According to PBE+D2, FeCrBP [Pmn21, orthorhombic] (remark: doubtful: it includes the strain energy of another functional's geometry) has a formation energy from the elements of -0.3 eV per atom.